First-principles data

Within DFT-PBEsol, tungsten impurity at the Σ5 (210)[001] symmetric tilt boundary in fcc rhodium (1.24 solute atoms per nm²) (remark: the same calculation in r2SCAN missed its lab check) is found to have a most negative segregation energy among the sites, from the most stable site in bulk Rh (negative = attractive) of -0.08 eV.